According to HSE06, KYTe2 (R-3m) has a theoretical band gap of 2.0 eV.
According to GW (G₀W₀@r2SCAN), BaLaON (Cc) has a theoretical band gap of 2.2 eV.
At the HSE06 level, CsSbB6O12 (R3) shows a theoretical band gap of 6.7 eV.
According to r2SCAN, SrPtGe3 (I4mm) has a theoretical band gap of 0.0 eV. Measurements on it find a band gap of 0 eV (BaNiSn3 type, a metal, no gap).
According to PBEsol, CaGeSi (I4_1md) has a theoretical band gap of 0.0 eV.
According to HSE06, BiNbO4 (bismuth niobate) (P2_1) has a theoretical band gap of 4.0 eV. In experiments on BiNbO4 (phase not stated), the band gap is 2.6 eV.
According to r2SCAN, NaIn(OH)4 (P1) has a theoretical band gap of 3.7 eV.
At the HSE06 level, HgCdSbBr (Pmma) shows a theoretical band gap of 1.7 eV.
At the r2SCAN level, Zn3(BO3)2 (C2/c) shows a theoretical band gap of 3.3 eV.
According to r2SCAN, YHf2H6 (I4/mmm) has a theoretical band gap of 0.0 eV.
According to PBEsol, Mg2PtP (P6_3/mmc) has a theoretical band gap of 0.0 eV.
At the an optimally tuned hybrid with spin-orbit coupling level, CsGe2Br5 (Cm) shows a theoretical band gap of 2.6 eV.